Relaxed structures from a DFT study of N on Si's site at the C core of the Frank partial of vacancy type in SiC (P63mc)

They can include metastable forms and reference structures, such as a clean host or a free molecule. Learned potentials proposed many of the starting structures, and made any amorphous part.

The defect in the dipole's cell (C360NSi359, charge +1), relaxed in r2SCAN:
720
Lattice="15.9459 -19.0004 0.0069 16.0182 19.0004 0.1043 0 0 12.3107" pbc="T T T"
Si 21.263 -10.866 0.048
C 15.937 -9.073 0.033
C 14.197 -6.491 0.046
C 21.253 -8.982 0.055
Si 19.473 -8.425 0.052
Si 24.802 -8.03 0.065
C 19.481 -6.539 0.072
Si 15.982 -5.929 0.066
Si 21.237 -5.858 0.075
C 16.029 -4.058 0.1
C 21.253 -3.993 0.094
C 10.711 -3.725 0.058
Si 17.793 -3.435 0.107
Si 12.55 -3.346 0.095
C 17.867 -1.563 0.146
Si 21.356 -0.912 0.149
C 8.958 2.863 0.113
Si 10.725 3.749 0.14
Si 21.246 3.986 0.144
Si 16.027 4.055 0.145
C 10.686 5.608 0.11
Si 7.119 5.78 0.066
C 21.274 5.847 0.106
C 16.006 5.927 0.119
Si 12.458 6.377 0.112
Si 17.768 6.567 0.113
C 7.127 7.678 0.064
C 12.469 8.255 0.094
C 17.767 8.46 0.09
Si 10.664 8.694 0.084
Si 15.992 9.076 0.09
C 10.667 10.572 0.065
C 12.683 -1.517 0.177
Si 10.972 -0.889 0.227
Si 16.127 -0.936 0.154
C 10.965 0.901 0.249
C 16.111 0.929 0.183
Si 14.374 1.548 0.192
Si 19.534 1.55 0.215
C 14.285 3.407 0.151
C 19.488 3.42 0.151
C 21.271 0.917 0.299
Si 9.126 1.01 0.361
C 7.989 -3.333 1.386
N 6.051 -0.144 1.434
C 25.262 0.46 1.35
C 16.79 -16.751 1.492
C 18.622 -14.192 1.539
C 13.235 -14.039 1.51
Si 15.032 -13.487 1.525
C 15.044 -11.57 1.55
C 9.731 -11.104 1.52
Si 13.287 -10.826 1.54
C 7.946 -8.397 1.5
Si 11.516 -8.156 1.538
C 6.165 -5.689 1.481
Si 7.969 -5.249 1.452
C 2.628 -2.92 1.459
Si 4.454 -2.367 1.454
Si 24.228 -1.101 1.541
C 4.588 -0.428 1.491
Si 0.798 0.326 1.454
Si 27.189 0.531 1.487
C 6.323 2.714 1.548
Si 2.668 2.886 1.503
Si 20.401 -13.483 1.563
C 20.4 -11.563 1.581
Si 18.605 -10.983 1.57
C 18.597 -9.087 1.585
C 13.267 -8.934 1.555
C 23.927 -8.734 1.604
Si 16.829 -8.453 1.579
Si 22.119 -8.294 1.599
C 16.844 -6.564 1.602
C 22.119 -6.428 1.612
C 11.522 -6.273 1.552
Si 18.61 -5.932 1.613
Si 13.341 -5.837 1.587
Si 23.868 -5.703 1.603
C 18.645 -4.06 1.639
C 13.395 -3.987 1.63
C 23.846 -3.884 1.6
Si 15.18 -3.419 1.643
Si 20.396 -3.4 1.641
Si 9.805 -3.028 1.593
Si 25.5 -2.971 1.595
C 29.116 -2.931 1.573
C 30.903 -0.305 1.554
C 27.368 2.519 1.57
Si 29.189 3.026 1.587
Si 8.054 3.409 1.64
Si 23.876 3.797 1.579
C 8.052 5.287 1.619
C 23.932 5.643 1.59
Si 25.754 5.998 1.605
Si 9.788 6.129 1.643
Si 20.413 6.503 1.642
C 9.804 8.002 1.626
Si 7.986 8.393 1.607
C 15.122 8.421 1.633
C 20.416 8.385 1.622
Si 23.994 8.713 1.609
Si 13.331 8.944 1.629
Si 18.655 9.071 1.625
C 13.321 10.844 1.609
C 18.642 10.97 1.607
Si 11.514 11.306 1.604
Si 22.203 11.399 1.604
Si 16.858 11.627 1.606
C 11.5 13.22 1.592
C 16.843 13.549 1.589
Si 13.221 14.091 1.585
Si 18.638 14.156 1.584
Si 14.978 16.755 1.565
C 15.266 -1.553 1.689
C 20.487 -1.541 1.681
Si 13.538 -0.919 1.71
Si 18.727 -0.936 1.688
C 13.527 0.924 1.729
C 18.687 0.928 1.743
Si 16.95 1.562 1.72
C 11.662 3.314 1.688
C 16.889 3.437 1.686
C 22.091 3.357 1.688
Si 13.4 3.987 1.683
Si 18.638 4.053 1.685
C 13.366 5.839 1.656
C 18.638 5.928 1.655
Si 15.123 6.534 1.653
C 9.871 -1.186 1.771
Si 11.778 1.497 1.771
C 8.59 -0.055 1.939
Si 22.165 1.513 1.877
C 7.036 -0.501 2.415
Si 24.48 1.273 2.836
Si 7.143 -2.557 2.888
C 14.044 -16.692 3.018
Si 15.874 -16.095 3.033
Si 8.848 -7.862 3.038
C 8.832 -5.959 3.011
Si 5.308 -4.983 3.02
C 5.33 -3.046 2.991
C 1.721 -0.329 2.983
C 28.065 -0.269 3.05
Si 3.555 0.3 2.997
C 3.59 2.244 3.035
C 15.916 -14.171 3.061
Si 17.712 -13.548 3.079
Si 12.382 -13.3 3.052
C 17.719 -11.63 3.103
C 12.384 -11.387 3.074
Si 15.942 -10.967 3.094
Si 21.261 -10.864 3.131
Si 10.637 -10.576 3.062
C 15.936 -9.072 3.111
C 21.252 -8.981 3.135
C 10.601 -8.684 3.069
Si 14.179 -8.368 3.101
Si 19.472 -8.424 3.13
Si 24.801 -8.03 3.144
C 14.197 -6.49 3.123
C 19.482 -6.539 3.149
C 24.803 -6.161 3.141
Si 15.983 -5.929 3.142
Si 10.661 -5.581 3.087
Si 26.525 -5.262 3.138
C 10.7 -3.712 3.13
Si 22.992 -3.311 3.138
C 26.496 -3.332 3.132
Si 28.162 -2.331 3.107
C 23.155 -1.416 3.112
Si 29.964 0.356 3.088
Si 5.372 3.008 3.089
C 24.698 3.091 3.097
Si 26.544 3.322 3.118
C 5.364 4.948 3.117
C 26.602 5.244 3.141
Si 23.073 6.323 3.14
C 7.127 7.681 3.147
C 23.076 8.197 3.146
C 10.666 10.572 3.146
C 21.304 10.837 3.146
C 15.975 10.978 3.149
Si 14.176 11.553 3.145
Si 19.536 11.572 3.145
C 14.15 13.494 3.127
C 19.524 13.491 3.128
Si 15.93 14.184 3.125
C 15.907 16.115 3.107
Si 17.728 16.742 3.102
Si 21.237 -5.858 3.153
C 16.029 -4.058 3.175
C 21.254 -3.993 3.172
Si 17.793 -3.435 3.183
Si 12.541 -3.34 3.167
C 17.866 -1.562 3.221
C 12.655 -1.509 3.241
Si 16.125 -0.935 3.227
Si 21.357 -0.912 3.226
C 8.975 2.886 3.189
C 14.283 3.408 3.225
C 19.489 3.42 3.228
Si 10.726 3.755 3.219
Si 21.247 3.986 3.222
Si 16.026 4.055 3.22
C 10.69 5.613 3.188
Si 7.117 5.784 3.153
C 21.274 5.847 3.183
C 16.006 5.928 3.196
Si 12.459 6.379 3.192
Si 17.768 6.567 3.19
C 12.47 8.257 3.173
C 17.767 8.46 3.168
Si 10.664 8.694 3.164
Si 21.32 8.946 3.157
Si 15.991 9.075 3.168
Si 10.932 -0.879 3.283
C 10.971 0.908 3.326
C 16.106 0.93 3.253
Si 14.367 1.549 3.259
Si 19.535 1.551 3.292
C 21.272 0.917 3.376
Si 9.143 1.024 3.401
Si 6.276 0.263 4.3
C 25.261 0.461 4.428
Si 7.969 -5.243 4.532
C 7.989 -3.328 4.466
C 2.625 -2.909 4.538
Si 4.446 -2.321 4.522
C 4.466 -0.361 4.489
Si 0.786 0.325 4.532
C 16.783 -16.752 4.57
C 18.616 -14.191 4.618
C 13.234 -14.039 4.587
Si 15.031 -13.488 4.603
C 15.043 -11.57 4.627
C 9.731 -11.105 4.597
Si 13.286 -10.825 4.618
C 13.267 -8.933 4.632
C 7.946 -8.396 4.577
Si 11.515 -8.154 4.613
C 11.521 -6.27 4.625
C 6.165 -5.69 4.562
Si 24.228 -1.101 4.619
C 30.896 -0.307 4.632
Si 27.189 0.531 4.565
C 6.33 2.314 4.573
C 27.367 2.519 4.648
Si 2.657 2.885 4.577
Si 14.974 16.753 4.644
Si 20.393 -13.475 4.655
C 20.396 -11.559 4.669
Si 18.603 -10.981 4.65
C 18.596 -9.086 4.663
C 23.927 -8.735 4.683
Si 16.829 -8.452 4.656
Si 22.12 -8.294 4.678
C 16.845 -6.564 4.678
C 22.12 -6.428 4.69
Si 18.611 -5.932 4.69
Si 13.341 -5.836 4.661
Si 23.868 -5.704 4.681
C 18.646 -4.06 4.716
C 13.395 -3.984 4.7
C 23.845 -3.885 4.678
Si 15.18 -3.418 4.716
Si 20.396 -3.4 4.718
Si 9.809 -3.023 4.674
Si 25.499 -2.971 4.674
C 29.114 -2.932 4.651
Si 29.189 3.025 4.665
Si 8.028 3.327 4.703
Si 23.876 3.796 4.657
C 8.026 5.234 4.698
C 23.932 5.642 4.668
C 13.369 5.84 4.734
C 18.638 5.928 4.733
Si 25.754 5.998 4.683
Si 9.778 6.109 4.719
Si 15.124 6.535 4.732
Si 20.413 6.503 4.72
C 9.798 7.99 4.704
Si 7.984 8.39 4.688
C 15.123 8.421 4.711
C 20.416 8.385 4.7
Si 23.994 8.713 4.686
Si 13.331 8.944 4.708
Si 18.654 9.07 4.704
C 13.321 10.843 4.687
C 18.641 10.969 4.688
Si 11.514 11.305 4.682
Si 22.203 11.399 4.684
Si 16.858 11.628 4.685
C 11.499 13.219 4.671
C 16.842 13.551 4.667
Si 13.22 14.09 4.664
Si 18.637 14.162 4.663
C 15.262 -1.553 4.759
C 20.488 -1.541 4.758
Si 13.532 -0.918 4.776
Si 18.729 -0.936 4.763
C 13.538 0.924 4.802
C 18.687 0.928 4.818
Si 11.794 1.5 4.838
Si 16.95 1.562 4.792
C 11.668 3.317 4.764
C 16.889 3.437 4.762
C 22.091 3.357 4.766
Si 13.404 3.989 4.76
Si 18.637 4.053 4.762
C 9.926 -1.187 4.867
Si 22.164 1.513 4.955
C 8.732 -0.089 5.084
C 7.267 -0.57 5.62
Si 24.479 1.273 5.914
Si 7.173 -2.519 5.962
Si 3.552 0.309 6.048
C 14.043 -16.693 6.097
Si 15.872 -16.097 6.113
C 15.913 -14.172 6.14
Si 12.382 -13.301 6.13
Si 10.638 -10.576 6.139
C 10.602 -8.685 6.146
Si 8.85 -7.863 6.114
C 8.837 -5.962 6.087
Si 5.313 -4.961 6.093
C 5.344 -3.011 6.059
C 1.717 -0.326 6.064
C 28.065 -0.27 6.129
C 3.582 2.241 6.109
Si 5.392 2.927 6.126
Si 17.709 -13.55 6.158
C 17.716 -11.632 6.182
C 12.385 -11.387 6.152
Si 15.941 -10.968 6.172
Si 21.264 -10.867 6.21
C 15.937 -9.073 6.188
C 21.254 -8.983 6.214
Si 14.18 -8.369 6.177
Si 19.473 -8.426 6.208
Si 24.802 -8.031 6.222
C 14.198 -6.491 6.197
C 19.482 -6.54 6.227
C 24.803 -6.162 6.219
Si 15.984 -5.929 6.218
Si 21.237 -5.858 6.231
Si 10.665 -5.584 6.162
Si 26.524 -5.262 6.216
C 16.031 -4.059 6.249
C 21.253 -3.993 6.25
C 10.711 -3.717 6.205
Si 12.551 -3.343 6.244
Si 22.992 -3.311 6.216
C 26.496 -3.332 6.21
Si 28.162 -2.331 6.186
C 23.154 -1.415 6.19
Si 29.964 0.356 6.168
C 24.698 3.091 6.175
Si 26.544 3.322 6.196
C 5.379 4.888 6.173
C 26.602 5.243 6.219
Si 7.115 5.762 6.226
Si 23.073 6.323 6.218
C 7.126 7.666 6.224
C 23.076 8.197 6.223
C 12.469 8.256 6.25
C 17.767 8.459 6.247
Si 10.662 8.689 6.241
Si 21.32 8.947 6.235
Si 15.992 9.076 6.246
C 10.666 10.569 6.223
C 21.304 10.838 6.224
C 15.976 10.98 6.228
Si 14.177 11.553 6.223
Si 19.539 11.578 6.223
C 14.15 13.495 6.206
C 19.53 13.5 6.204
Si 15.93 14.185 6.203
C 15.906 16.116 6.186
Si 17.726 16.746 6.181
Si 17.795 -3.436 6.259
C 17.869 -1.563 6.295
C 12.685 -1.515 6.323
Si 16.13 -0.936 6.298
Si 21.355 -0.912 6.304
C 16.115 0.929 6.328
Si 14.38 1.549 6.332
C 8.981 2.873 6.265
C 14.287 3.408 6.302
C 19.488 3.42 6.306
Si 10.732 3.754 6.293
Si 21.246 3.986 6.3
Si 16.028 4.055 6.298
C 10.688 5.609 6.265
C 21.274 5.846 6.261
C 16.007 5.928 6.274
Si 12.459 6.379 6.268
Si 17.769 6.568 6.268
Si 10.977 -0.879 6.368
C 11.031 0.912 6.415
Si 19.532 1.55 6.369
C 21.269 0.917 6.454
Si 9.224 1.038 6.498
Si 6.334 0.243 7.381
C 8.006 -3.338 7.538
C 4.494 -0.358 7.549
C 25.262 0.46 7.507
C 16.786 -16.753 7.649
C 6.169 -5.684 7.635
Si 7.976 -5.244 7.606
C 2.634 -2.904 7.615
Si 4.46 -2.313 7.593
Si 0.793 0.324 7.612
Si 27.189 0.531 7.644
C 18.618 -14.196 7.694
C 13.234 -14.04 7.666
Si 15.031 -13.489 7.682
Si 20.404 -13.505 7.717
C 15.043 -11.571 7.705
C 20.402 -11.578 7.739
C 9.731 -11.104 7.675
Si 18.606 -10.99 7.726
Si 13.287 -10.826 7.695
C 18.599 -9.091 7.741
C 13.269 -8.934 7.709
Si 16.83 -8.454 7.734
C 7.946 -8.398 7.653
Si 11.518 -8.158 7.69
C 11.527 -6.277 7.7
Si 13.345 -5.84 7.737
Si 9.825 -3.036 7.747
C 29.115 -2.932 7.73
Si 24.227 -1.101 7.697
C 30.901 -0.306 7.713
C 6.346 2.297 7.651
C 27.368 2.519 7.727
Si 2.661 2.884 7.653
Si 29.189 3.025 7.744
Si 23.876 3.796 7.734
C 23.932 5.642 7.746
C 11.5 13.219 7.748
C 16.845 13.554 7.745
Si 13.221 14.09 7.742
Si 18.642 14.168 7.74
Si 14.976 16.754 7.723
C 23.927 -8.739 7.759
Si 22.121 -8.294 7.755
C 16.844 -6.565 7.756
C 22.12 -6.429 7.768
Si 18.61 -5.932 7.768
Si 23.868 -5.703 7.759
C 18.645 -4.06 7.794
C 13.404 -3.99 7.775
C 23.845 -3.884 7.756
Si 15.188 -3.421 7.793
Si 20.395 -3.4 7.796
Si 25.499 -2.971 7.752
C 15.284 -1.556 7.836
C 20.486 -1.541 7.836
Si 18.726 -0.936 7.842
Si 8.033 3.319 7.78
C 11.676 3.322 7.842
C 16.888 3.436 7.841
C 22.09 3.357 7.843
Si 13.41 3.992 7.837
Si 18.637 4.052 7.84
C 8.028 5.224 7.775
C 13.371 5.842 7.811
C 18.638 5.928 7.811
Si 25.753 5.998 7.76
Si 9.778 6.105 7.796
Si 15.126 6.536 7.809
Si 20.413 6.503 7.798
C 9.798 7.987 7.782
Si 7.984 8.385 7.763
C 15.123 8.422 7.789
C 20.416 8.385 7.778
Si 23.994 8.713 7.763
Si 13.331 8.944 7.785
Si 18.655 9.072 7.781
C 13.322 10.843 7.765
C 18.643 10.972 7.765
Si 11.514 11.304 7.759
Si 22.204 11.403 7.759
Si 16.86 11.63 7.762
C 9.955 -1.2 7.941
Si 13.564 -0.92 7.851
C 13.571 0.923 7.881
C 18.686 0.927 7.897
Si 11.841 1.51 7.917
Si 16.948 1.56 7.873
Si 22.163 1.512 8.032
C 8.758 -0.139 8.186
C 7.338 -0.615 8.668
Si 7.194 -2.54 9.032
Si 24.479 1.273 8.992
C 5.357 -3.006 9.135
C 1.739 -0.325 9.146
Si 3.58 0.312 9.124
C 14.047 -16.693 9.176
Si 15.877 -16.098 9.192
C 15.916 -14.173 9.218
Si 17.712 -13.553 9.235
Si 12.382 -13.301 9.207
C 12.385 -11.388 9.23
Si 15.942 -10.969 9.249
Si 10.639 -10.577 9.217
C 10.605 -8.687 9.223
Si 8.852 -7.868 9.19
C 8.844 -5.973 9.159
Si 10.672 -5.595 9.237
Si 5.319 -4.959 9.169
C 28.068 -0.269 9.208
Si 29.97 0.356 9.248
C 3.593 2.241 9.187
Si 5.397 2.927 9.197
C 5.383 4.882 9.248
C 17.718 -11.634 9.259
Si 21.264 -10.87 9.282
C 15.937 -9.073 9.266
C 21.254 -8.985 9.288
Si 14.18 -8.369 9.256
Si 19.474 -8.427 9.285
Si 24.802 -8.032 9.298
C 14.197 -6.491 9.278
C 19.481 -6.54 9.304
C 24.803 -6.162 9.296
Si 15.983 -5.93 9.298
Si 21.237 -5.858 9.309
Si 26.525 -5.261 9.293
C 16.03 -4.059 9.331
C 21.252 -3.994 9.327
C 10.729 -3.733 9.274
Si 12.565 -3.35 9.318
Si 17.794 -3.436 9.339
Si 22.991 -3.311 9.293
C 26.497 -3.332 9.288
Si 28.163 -2.33 9.264
C 23.153 -1.415 9.268
C 8.987 2.87 9.346
C 24.697 3.091 9.253
Si 26.544 3.322 9.274
C 26.602 5.244 9.297
C 10.689 5.609 9.343
Si 7.117 5.761 9.3
C 21.274 5.847 9.339
Si 23.073 6.323 9.296
Si 12.46 6.379 9.346
Si 17.769 6.568 9.346
C 7.127 7.664 9.299
C 23.076 8.197 9.301
C 12.469 8.256 9.327
C 17.768 8.46 9.324
Si 10.662 8.689 9.318
Si 21.321 8.947 9.312
Si 15.992 9.077 9.324
C 10.666 10.569 9.3
C 21.305 10.839 9.3
C 15.977 10.981 9.305
Si 14.178 11.554 9.3
Si 19.541 11.58 9.3
C 14.153 13.496 9.283
C 19.534 13.503 9.281
Si 15.934 14.187 9.281
C 15.913 16.118 9.264
Si 17.737 16.748 9.259
C 17.869 -1.563 9.377
C 12.722 -1.525 9.39
Si 11.032 -0.885 9.423
Si 16.13 -0.937 9.383
Si 21.355 -0.912 9.382
C 16.114 0.928 9.415
Si 14.38 1.547 9.422
Si 19.532 1.55 9.448
C 14.286 3.406 9.383
C 19.488 3.42 9.384
Si 10.74 3.756 9.372
Si 21.246 3.986 9.377
Si 16.028 4.054 9.378
C 16.007 5.927 9.352
C 11.07 0.908 9.47
C 21.269 0.917 9.532
Si 9.281 1.048 9.554
C 8.033 -3.373 10.601
Si 6.305 0.334 10.559
C 25.262 0.461 10.584
C 16.796 -16.753 10.729
C 13.235 -14.039 10.743
C 7.948 -8.397 10.731
C 6.174 -5.687 10.711
Si 7.987 -5.264 10.679
C 2.645 -2.899 10.694
Si 4.476 -2.313 10.673
C 4.526 -0.351 10.656
Si 0.815 0.325 10.696
Si 27.19 0.531 10.721
C 6.349 2.315 10.747
Si 2.673 2.878 10.737
C 18.622 -14.198 10.772
Si 15.032 -13.488 10.759
Si 20.401 -13.49 10.787
C 15.043 -11.571 10.783
C 20.399 -11.569 10.809
C 9.732 -11.104 10.752
Si 18.605 -10.985 10.802
Si 13.287 -10.826 10.773
C 18.598 -9.088 10.818
C 13.268 -8.934 10.788
C 23.927 -8.736 10.835
Si 16.829 -8.453 10.812
Si 22.12 -8.295 10.832
Si 11.517 -8.158 10.77
C 16.844 -6.565 10.835
C 22.12 -6.429 10.845
C 11.524 -6.276 10.783
Si 18.61 -5.932 10.846
Si 13.342 -5.839 10.819
Si 23.868 -5.704 10.836
C 23.845 -3.884 10.833
Si 9.851 -3.058 10.811
Si 25.499 -2.971 10.829
C 29.118 -2.93 10.807
Si 24.227 -1.101 10.775
C 30.913 -0.305 10.793
C 27.368 2.519 10.804
Si 29.19 3.026 10.821
Si 23.876 3.797 10.812
C 23.932 5.643 10.823
Si 25.754 5.998 10.838
Si 7.984 8.389 10.838
Si 23.994 8.713 10.841
C 13.322 10.844 10.842
C 18.644 10.973 10.842
Si 11.514 11.305 10.836
Si 22.205 11.401 10.836
Si 16.861 11.631 10.84
C 11.501 13.22 10.825
C 16.849 13.556 10.822
Si 13.222 14.091 10.818
Si 18.647 14.17 10.817
Si 14.981 16.756 10.8
C 18.645 -4.06 10.872
C 13.399 -3.988 10.862
Si 15.184 -3.42 10.876
Si 20.395 -3.4 10.874
C 15.274 -1.555 10.923
C 20.487 -1.541 10.915
Si 13.549 -0.923 10.944
Si 18.727 -0.936 10.922
Si 8.038 3.33 10.864
C 11.669 3.315 10.925
C 16.889 3.436 10.92
C 22.09 3.357 10.921
Si 13.406 3.988 10.918
Si 18.637 4.053 10.918
C 8.029 5.23 10.85
C 13.368 5.839 10.889
C 18.638 5.928 10.888
Si 9.78 6.108 10.875
Si 15.124 6.535 10.887
Si 20.413 6.503 10.875
C 9.798 7.989 10.86
C 15.123 8.421 10.866
C 20.416 8.385 10.855
Si 13.331 8.944 10.862
Si 18.655 9.072 10.859
C 10.044 -1.227 10.98
C 13.549 0.92 10.974
C 18.687 0.928 10.977
Si 11.81 1.5 11.012
Si 16.95 1.56 10.955
C 8.865 -0.217 11.083
Si 22.164 1.513 11.11
C 7.564 -0.691 11.419
Si 7.224 -2.563 12.082
Si 24.479 1.273 12.069
C 8.838 -5.968 12.246
Si 5.325 -4.962 12.243
C 5.374 -3 12.208
C 1.764 -0.326 12.24
Si 3.63 0.304 12.241
C 14.047 -16.691 12.252
Si 15.878 -16.096 12.268
C 15.917 -14.172 12.295
Si 17.714 -13.55 12.312
Si 12.382 -13.3 12.285
C 17.719 -11.632 12.335
C 12.385 -11.387 12.307
Si 15.943 -10.968 12.327
Si 10.638 -10.577 12.295
C 10.603 -8.686 12.303
Si 14.179 -8.369 12.334
Si 8.85 -7.867 12.272
Si 10.666 -5.59 12.323
Si 28.163 -2.33 12.34
C 23.154 -1.415 12.345
C 28.067 -0.269 12.283
Si 29.969 0.357 12.322
C 3.611 2.238 12.279
Si 5.395 2.963 12.291
C 24.697 3.091 12.33
C 5.376 4.925 12.316
C 15.915 16.119 12.341
Si 17.741 16.747 12.337
C 24.803 -6.161 12.374
Si 26.525 -5.261 12.37
Si 22.992 -3.311 12.371
C 26.497 -3.332 12.365
Si 26.544 3.322 12.351
C 26.602 5.244 12.374
Si 23.073 6.323 12.373
C 23.076 8.197 12.379
Si 21.321 8.947 12.389
C 21.306 10.837 12.377
C 15.976 10.979 12.381
Si 14.177 11.554 12.377
Si 19.542 11.578 12.377
C 14.153 13.496 12.36
C 19.538 13.504 12.359
Si 15.934 14.187 12.358
